GGA-PBEsol run on Cu2HgSiSeTe3 in Cm, +3% biaxial strain in the (100) plane, other dimensions held finished: density of states within about 0.2 eV of the Fermi level = 0.039 states/eV per atom, energy relative to the unstrained cell = 18.72 meV/atom, mean in-plane stress, positive in tension = 3.656 GPa
DFT-LDA run on hcp Cr finished: density of states within about 0.2 eV of the Fermi level = 1.524 states/eV per atom, mean Fermi velocity = 3.382 10⁵ m/s, energy relative to the bcc structure = 419.8 meV/atom
r²SCAN+SOC run on Ca2La2Pd2CuAg in #8, at 0.5 GPa finished: density of states within about 0.2 eV of the Fermi level = 0.665 states/eV per atom
DFT-LDA run on Y3PdZn2 in #123 finished: density of states within about 0.2 eV of the Fermi level = 0.708 states/eV per atom
optB88-vdW run on Ba2NiPtRu2Ge4 in #115, (001)-plane biaxial strain: +2.25%, cell clamped out of plane finished: density of states within about 0.2 eV of the Fermi level = 0.419 states/eV per atom
AM05 run on YTi2N3 in #139 finished: density of states within about 0.2 eV of the Fermi level = 0.412 states/eV per atom
HSE06 hybrid DFT run on Au2SiS2Se in Imm2 finished: density of states within about 0.2 eV of the Fermi level = 0.046 states/eV per atom
vdW-DF-cx run on Co3Ni in P-6m2, at 8 GPa finished: density of states within about 0.2 eV of the Fermi level = 0.955 states/eV per atom, mean Fermi velocity = 3.049 10⁵ m/s, spin polarisation near the Fermi level = -65.17 %, largest spin moment on one atom = 1.545 μB
r2SCAN meta-GGA run on NbW2Ge2Si4 in #42, -1.5% [010] uniaxial strain finished: density of states within about 0.2 eV of the Fermi level = 0.270 states/eV per atom, energy relative to the unstrained cell = 4.550 meV/atom, uniaxial stress, positive in tension = -6.959 GPa
r²SCAN+SOC run on La3Pt3InGaSn in Pm finished: density of states within about 0.2 eV of the Fermi level = 0.566 states/eV per atom
r2SCAN meta-GGA run on Co5Ni2 in #12 finished: density of states within about 0.2 eV of the Fermi level = 0.815 states/eV per atom, spin polarisation near the Fermi level = -66.16 %, largest spin moment on one atom = 1.883 μB
r2SCAN meta-GGA run on Ba2NiPtSe6 in #164 finished: density of states within about 0.2 eV of the Fermi level = 0.300 states/eV per atom